We ran r2SCAN meta-GGA on PdPt4B (C2/c) and found that its ρλ along the worst axis is 11.9 ×10⁻¹⁶ Ω m².
When Bi2CuZrS5 (Cmc21) is calculated with r2SCAN+rVV10, the ρλ along the worst axis is 194 ×10⁻¹⁶ Ω m².
When EuZnSb2 (P4/nmm) is calculated with r2SCAN+rVV10, the ρλ along the worst axis is 293 ×10⁻¹⁶ Ω m².
When ZrCu2Zn (P63/mmc) is calculated with r2SCAN meta-GGA, the ρλ along the worst axis is 19.2 ×10⁻¹⁶ Ω m².